Calculated properties

ωB97M-V/SMD//B3LYP-D4 run on TS2 for Nb–O cleavage in NbO(OH)2-ONbO(OH)2 (Nb2O5 cluster model) by HF + H3O⁺ in water, 3 further explicit waters, etchant at 1 mol/L, its parts already together, a path on which the metal first binds the new group; at this point: Nb-O breaks finished: bond order (Wiberg) of the Nb–O linkage to the departing fragment = 0.03, IAO atomic charge at the Nb centre = 1.91 e, IAO-derived partial atomic charge on the O being displaced = -0.77 e
ωB97M-V/SMD//B3LYP-D4 run on the second intermediate in the aqueous cleavage of the Nb-O bond of NbO(OH)2-ONbO(OH)2 (a cluster model of Nb2O5) by H2O2 (keeping its O-O bond), 3 further explicit waters, etchant at 1 mol/L, a path on which the metal first binds the new group; at this point: with the bond whole and a new group other than water on the metal finished: bond order (Wiberg) of the Nb–O linkage to the departing fragment = 0.51, IAO atomic charge at the Nb centre = 1.87 e, IAO-derived partial atomic charge on the O being displaced = -0.81 e